formula & symmetry & system & theory & result \\
\hline
WSTe & R3m & +0.75% shear strain between [0001] and [1-100] & PBE+D3(BJ) & average nearest-neighbor distance ⟨dNN⟩ 2.522 Å; shortest Te–neighbor distance in the first coordination shell 2.719 Å; d_max from Te to its first coordination shell 2.721 Å \\
TiSeTe & - & ultrathin sheet & PBEsol & average nearest-neighbor distance ⟨dNN⟩ 2.614 Å; thickness d from the bottommost to the topmost atom 3.391 Å; lattice parameter a 3.537 Å; average Ti-site bond length (6 nearest neighbors) 2.660 Å \\
ordered Sn0.5Ge0.5Se & Pmn21 & on the lattice of SnGeS2 & rVV10 & average nearest-neighbor distance ⟨dNN⟩ 2.688 Å; average Se-site bond length (3 nearest neighbors) 2.696 Å \\
VOBr (vanadium(III) oxybromide) & - & ultrathin sheet, +1% biaxial strain in its plane & PBEsol & average nearest-neighbor distance ⟨dNN⟩ 2.143 Å; thickness d from the bottommost to the topmost atom 5.186 Å; shortest V–neighbor distance in the first coordination shell 1.966 Å; d_max from V to its first coordination shell 2.076 Å \\
HfTi3CN3 & Amm2 & on the lattice of HfZr3CN3 & PBEsol & average nearest-neighbor distance ⟨dNN⟩ 2.242 Å; average Ti-site bond length (6 nearest neighbors) 2.282 Å \\
Y2O3 & R-3c & on the lattice of In2O3 & PBE & average nearest-neighbor distance ⟨dNN⟩ 2.160 Å; average Y-site bond length (6 nearest neighbors) 2.226 Å \\
BaBrI & - & ultrathin sheet & PBEsol & average nearest-neighbor distance ⟨dNN⟩ 3.283 Å; thickness d from the bottommost to the topmost atom 3.292 Å; lattice parameter a 4.977 Å; average Ba-site bond length (6 nearest neighbors) 3.316 Å \\
TiNb3Ru4 & P4/mmm & -3.6% biaxial strain in the (001) plane, other dimensions held & PBE & average nearest-neighbor distance ⟨dNN⟩ 2.628 Å; shortest Nb–neighbor distance in the first coordination shell 2.662 Å; d_max from Nb to its first coordination shell 3.083 Å \\
YBiIn2O6 & P-3m1 & +4.5% biaxial strain in the (0001) plane, other dimensions held & PBEsol & average nearest-neighbor distance ⟨dNN⟩ 2.204 Å; shortest In–neighbor distance in the first coordination shell 2.112 Å; d_max from In to its first coordination shell 2.216 Å \\
Mg2Sb2O5 & P-3m1 & on the lattice of Mn2Sb2O5 & rev-vdW-DF2 & average nearest-neighbor distance ⟨dNN⟩ 2.210 Å; average Mg-site bond length (6 nearest neighbors) 2.240 Å \\
RbGaOSe & Pmm2 & on the lattice of KGaOSe & PBEsol & average nearest-neighbor distance ⟨dNN⟩ 2.210 Å; average Rb-site bond length (2 nearest neighbors) 2.611 Å \\
TiTaC2 & R-3m & +2% uniaxial strain along [0001], other dimensions held & PBEsol & average nearest-neighbor distance ⟨dNN⟩ 2.196 Å; shortest Ta–neighbor distance in the first coordination shell 2.213 Å; d_max from Ta to its first coordination shell 2.213 Å \\
NiCoO2 & R-3m & on the lattice of PtCoO2 & PBE & average nearest-neighbor distance ⟨dNN⟩ 1.947 Å; average Ni-site bond length (2 nearest neighbors) 1.947 Å \\
MoAsI & R3m & +2% uniaxial strain along [1-100], other dimensions held & PBE+D3(BJ) & average nearest-neighbor distance ⟨dNN⟩ 2.625 Å; shortest As–neighbor distance in the first coordination shell 2.557 Å; d_max from As to its first coordination shell 2.570 Å \\
Sc3BSn & Pm-3m & on the lattice of Sc3BPb & PBE & average nearest-neighbor distance ⟨dNN⟩ 2.536 Å; average Sn-site bond length (12 nearest neighbors) 3.312 Å \\
ordered Rb0.5K0.5CdF3 & P4/mmm & on the lattice of RbKHg2F6 & PBEsol & average nearest-neighbor distance ⟨dNN⟩ 2.451 Å; average Cd-site bond length (6 nearest neighbors) 2.267 Å \\
CdGeS2 & I4/mcm & +2.25% uniaxial strain along [001], other dimensions held & PBE+D3(BJ) & average nearest-neighbor distance ⟨dNN⟩ 2.464 Å; shortest Cd–neighbor distance in the first coordination shell 2.983 Å; d_max from Cd to its first coordination shell 2.983 Å \\
W5Mo & Cmmm & -3% uniaxial strain along [100], other dimensions held & PBE & average nearest-neighbor distance ⟨dNN⟩ 2.719 Å; shortest Mo–neighbor distance in the first coordination shell 2.712 Å; d_max from Mo to its first coordination shell 2.733 Å \\
ZrTiO4 & Pc & on the lattice of HfZrO4 & PBE & average nearest-neighbor distance ⟨dNN⟩ 1.960 Å; average Ti-site bond length (7 nearest neighbors) 2.166 Å \\
SnMgS2 & P4mm & on the lattice of SnCdS2 & rev-vdW-DF2 & average nearest-neighbor distance ⟨dNN⟩ 2.600 Å; average Mg-site bond length (4 nearest neighbors) 2.523 Å \\
Sr3Mn2O8 & R-3m & on the lattice of Ba3Mn2O8 & r2SCAN & average nearest-neighbor distance ⟨dNN⟩ 1.904 Å; mean first-shell distance at the Sr site 2.833 Å \\
TaNi3 & I4/mmm & on the lattice of TaPd3 & PBEsol & average nearest-neighbor distance ⟨dNN⟩ 2.739 Å; average Ni-site bond length (12 nearest neighbors) 2.764 Å \\
CuO (cupric oxide) & - & ultrathin sheet, on the lattice of SnO & PBEsol & average nearest-neighbor distance ⟨dNN⟩ 1.912 Å; average Cu-site bond length (4 nearest neighbors) 1.912 Å \\
ordered In0.5Ga0.5As & P-4m2 & on the lattice of InGaP2 & PBEsol & average nearest-neighbor distance ⟨dNN⟩ 2.416 Å; average As-site bond length (4 nearest neighbors) 2.452 Å \\
Cr2MnP3 & P-3m1 & on the lattice of Cr2MnAs3 & PBEsol & average nearest-neighbor distance ⟨dNN⟩ 2.477 Å; average P-site bond length (6 nearest neighbors) 2.482 Å \\
Hf2CN & C2/m & on the lattice of Nb2CN & r2SCAN & average nearest-neighbor distance ⟨dNN⟩ 2.214 Å; average Hf-site bond length (6 nearest neighbors) 2.225 Å \\
TaMoS4 & P-6m2 & +2.4% biaxial strain in the (0001) plane, other dimensions held & PBE+D3(BJ) & average nearest-neighbor distance ⟨dNN⟩ 2.453 Å; shortest Ta–neighbor distance in the first coordination shell 2.470 Å; d_max from Ta to its first coordination shell 2.470 Å \\
Ga3Al2P4As & Cm & +3% uniaxial strain along [001], other dimensions held & PBEsol & average nearest-neighbor distance ⟨dNN⟩ 2.385 Å; shortest P–neighbor distance in the first coordination shell 2.369 Å; d_max from P to its first coordination shell 2.419 Å \\
TaW2N3 & P-62c & +2.4% biaxial strain in the (0001) plane, other dimensions held & PBE & average nearest-neighbor distance ⟨dNN⟩ 2.241 Å; shortest Ta–neighbor distance in the first coordination shell 2.241 Å; d_max from Ta to its first coordination shell 2.241 Å \\
ordered Ge1.5Si1.5N4 & R3 & +4.5% shear strain between [0001] and [11-20] & PBEsol & average nearest-neighbor distance ⟨dNN⟩ 1.765 Å; shortest Si–neighbor distance in the first coordination shell 1.726 Å; d_max from Si to its first coordination shell 1.790 Å \\
ScLaSi2O7 & C2 & on the lattice of ScInSi2O7 & PBEsol & average nearest-neighbor distance ⟨dNN⟩ 1.710 Å; average La-site bond length (6 nearest neighbors) 2.352 Å \\
ordered AlTe0.5S0.5 & Fmmm & on the lattice of In2TeS & r2SCAN & average nearest-neighbor distance ⟨dNN⟩ 2.702 Å; mean first-shell distance at the Al site 3.277 Å \\